Formula, Case, Functional, Remark, (0/-1) charge transition level above the VBM of 4H-SiC [eV]
"C dangling bond (backed by three Si, a C adatom on the hollow site) near the interface of SiO2 on the polar faces of 4H-SiC (model 3)", "a-SiO2, 0.4 Å from interface 1 with the Si-terminated (0001) face of 4H-SiC", TASK, one site in one model; the same calculation in HSE06 missed its lab check, 1.72